- Ge$_{7}$C (#156), point defect Vac$_\text{C}$ (q = 0), supercell of 32 atoms: TPSS electronic density of states near the Fermi level (within about 0.4 eV) 0.169 states/eV per atom
- ordered Ta$_{0.5}$Nb$_{0.5}$C (#174): PBEsol (remark: doubtful: the cell's symmetry or starting geometry may have kept it from a lower structure) electronic density of states near the Fermi level (within about 0.4 eV) 0.589 states/eV per atom
- Tc$_{2}$Al (#139): AM05 electronic density of states near the Fermi level (within about 0.4 eV) 0.482 states/eV per atom
- thiospinel copper cobalt sulfide, point defect P$_\text{S}$, 12.5% P substitution: RPBE electronic density of states near the Fermi level (within about 0.4 eV) 0.541 states/eV per atom
- CsCl-type ScAl, point defect Hf$_\text{Sc}$, 1 out of 16: PBEsol electronic density of states near the Fermi level (within about 0.4 eV) 0.513 states/eV per atom
- Nb$_{2}$CN (#164), point defect N$_\text{i}$ (q = 0), supercell of 36 atoms: r2SCAN electronic density of states near the Fermi level (within about 0.4 eV) 0.363 states/eV per atom
- ordered Hf$_{0.5}$Ti$_{0.5}$GeSi (#22), point defect C$_\text{i}$ (q = 0), supercell of 36 atoms: r2SCAN+SOC electronic density of states near the Fermi level (within about 0.4 eV) 0.323 states/eV per atom
- Ta$_{2}$Pt$_{2}$S$_{5}$ClSe$_{2}$ (#156), dopants far apart: LDA (remark: doubtful: the cells may differ in a second way, such as a distortion that only some of them made, so their differences needn't come from the stated change) electronic density of states near the Fermi level (within about 0.4 eV) 0.378 states/eV per atom
- HfZrC (Pmn21), W substituting for Hf, 1 in 8: PBE electronic density of states near the Fermi level (within about 0.4 eV) 0.589 states/eV per atom
- ordered NiAs$_{0.5}$Sb$_{0.5}$ (#187): WC electronic density of states near the Fermi level (within about 0.4 eV) 0.584 states/eV per atom
- β-cobalt, point defect Al$_\text{Co}$, 1 out of 27: PBEsol electronic density of states near the Fermi level (within about 0.4 eV) 1.111 states/eV per atom, degree of spin polarisation around E$_{F}$ -59.11 %, total spin moment per cell 40.75 μ_B, maximum spin magnetic moment on a single atom 1.637 μ_B
- ordered Na$_{0.5}$Li$_{0.5}$Ba$_{3}$N (#187): r2SCAN electronic density of states near the Fermi level (within about 0.4 eV) 0.719 states/eV per atom
- CoPt3Al6 (P3m1): PBE electronic density of states near the Fermi level (within about 0.4 eV) 0.326 states/eV per atom
- MgY (#187), point defect Mg$_\text{Y}$ (q = 0) (next to 12 Y), supercell of 24 atoms: r2SCAN electronic density of states near the Fermi level (within about 0.4 eV) 1.045 states/eV per atom
- TaWN$_{2}$ (#187): MS2 electronic density of states near the Fermi level (within about 0.4 eV) 0.386 states/eV per atom
- HfZrC2 (R-3m), neutral Hf interstitial, 28-atom cell: LDA electronic density of states near the Fermi level (within about 0.4 eV) 0.248 states/eV per atom
- TiNbCo$_{4}$ (#216): PBE electronic density of states near the Fermi level (within about 0.4 eV) 1.524 states/eV per atom, degree of spin polarisation around E$_{F}$ -12.44 %, maximum spin magnetic moment on a single atom 0.469 μ_B
- IrPt (R-3m), neutral Pt vacancy, 32-atom cell: optB88-vdW electronic density of states near the Fermi level (within about 0.4 eV) 1.247 states/eV per atom
- Pt$_{3}$Ni$_{5}$Si$_{4}$ (#156), point defect Bi$_\text{Si}$ (next to 8 Ni and 3 Pt), 8.33% Bi substitution: PBE electronic density of states near the Fermi level (within about 0.4 eV) 0.412 states/eV per atom
- theta-tantalum nitride, point defect Vac$_\text{Ta}$ (q = 0), supercell of 36 atoms: rev-vdW-DF2 electronic density of states near the Fermi level (within about 0.4 eV) 0.192 states/eV per atom
- HfTi3N2 (Amm2), Sn substituting for Ti (site 2 of 2), 16.7% Sn: PBEsol electronic density of states near the Fermi level (within about 0.4 eV) 0.543 states/eV per atom
- TiNbAl6 (C2/m), neutral H interstitial, 24-atom cell: rVV10 electronic density of states near the Fermi level (within about 0.4 eV) 0.257 states/eV per atom
- ordered GaAs$_{0.5}$Sb$_{0.5}$ (#160), point defect Se$_\text{Sb}$ (site 2 of 2), 1 out of 8: PBEsol electronic density of states near the Fermi level (within about 0.4 eV) 0.136 states/eV per atom
- NbWMo (P3m1): r2SCAN electronic density of states near the Fermi level (within about 0.4 eV) 0.486 states/eV per atom
- ZrTi$_{2}$N$_{3}$ (#164): LDA electronic density of states near the Fermi level (within about 0.4 eV) 0.372 states/eV per atom
- TaNbVC$_{2}$N (#6): PBE electronic density of states near the Fermi level (within about 0.4 eV) 0.484 states/eV per atom
- C15 YIr$_{2}$ (#227): optB86b-vdW (remark: doubtful: the average over energy may be far from the value at the Fermi level itself, and can even change the other way) electronic density of states near the Fermi level (within about 0.4 eV) 0.747 states/eV per atom
- LiPd (#187), point defect Vac$_\text{Li}$ (q = 0), supercell of 36 atoms: PBE electronic density of states near the Fermi level (within about 0.4 eV) 0.317 states/eV per atom
- Hf2ZrNb2S10 (P1): PBEsol electronic density of states near the Fermi level (within about 0.4 eV) 0.306 states/eV per atom
- Zr2CN (P-3m1), B substituting for C (site 2 of 2), 1 in 9: LDA electronic density of states near the Fermi level (within about 0.4 eV) 0.238 states/eV per atom
- CaAl2Si2 (P-3m1): AM05 electronic density of states near the Fermi level (within about 0.4 eV) 0.149 states/eV per atom
- B2 ScRu (Pm-3m): PBE (remark: doubtful) electronic density of states near the Fermi level (within about 0.4 eV) 0.838 states/eV per atom